With SevenNet-l3i5 (machine-learned potential), we obtain for ZrHfCrC (zirconium hafnium chromium carbide) (P-6m2) (remark: without LO-TO splitting) a highest optical phonon frequency at Γ of 578 1/cm.
With optPBE-vdW, we obtain for AsB4P2Sb (P3m1) (remark: without LO-TO splitting) a highest optical phonon frequency at Γ of 736 1/cm.